First-principles data

low-density amorphous InGaZnO4 (5.24 g/cm³), Zn atom (neighbours O at 1.87, 1.88 and 1.94 Å; nearest metal Ga at 2.68 Å; 2.35 Å from the defect) at an O vacancy (charge +1; the missing O was bonded to 1 In, 1 Ga and 1 Zn; nearest metals Ga at 1.6 Å, Zn at 2.4 Å, In at 3.3 Å, Zn at 3.3 Å and Zn at 3.4 Å) by LAK on r2SCAN geometries (remark: a learned potential made the glass; this form is never the stable one in HSE06) → l = 0 component of the spin population in the atom's PAW augmentation sphere 0.000 electrons, n_p↑ − n_p↓ within the atomic PAW sphere 0.008 electrons, local d spin magnetization in the PAW sphere 0.013 electrons